Simulation summary

Compound & Symmetry & System & Functional & Remark & Result \\
\hline
calcite-type iron borate & R-3c & - & r2SCAN+U & - & calculated lowest direct bandgap 2.63 eV \\
BiCuW2O8 & P2/c & - & HSE06 & - & formation energy from the elements -1.7 eV/atom \\
Ti3Mo2Ru2(10-17) & R-3m & - & r²SCAN & - & work function φ 4.6 eV \\
ScAsO3 & P6322 & (0001) surface & r2SCAN+rVV10 & - & E_vac − E_VBM 6.2 eV \\
BeZnGaAlSbAsTe2 & R3m & - & r2SCAN+rVV10 & - & volume per atom 25 Å^3/atom \\
Lu6Nb2C7 & Fm-3m & - & r²SCAN & - & calculated bandgap energy 0.0 eV \\
GaVF5(20-1) & C2/c & - & r2SCAN+U & may be polar & surface energy γ 0.7 J m⁻² \\
Al9O12(AsO4) & P21 & - & G0W0 with spin-orbit coupling & - & calculated bandgap energy 7.8 eV \\